Calculated properties

Crystal, Case, Functional, Remark, Onset of the O K-edge absorption (where the cross-section reaches 0.25 Mb) [eV], Centroid of the O K-edge absorption (over 528 to 548 eV) [eV], Peak energy of the O K-edge absorption (1st of 3 peaks) [eV], Peak energy of the O K-edge absorption (2nd of 3 peaks) [eV], Peak energy of the O K-edge absorption (3rd of 3 peaks) [eV]
amorphous InGaZnO4 of low density (5.24 g/cm³), "O atom (neighbours Ga at 1.87 Å (which has 4 O), Ga at 1.89 Å (4 O), Zn at 1.96 Å (4 O)), defect-free, quenched sample 2, 1 eV broadening, energy scale calibrated to ZnO's measured peak", LAK with a full core hole on r2SCAN geometries, such values missed their lab check; a learned potential made the glass, 532.39, 539.02, 534.0, 539.6, 542.1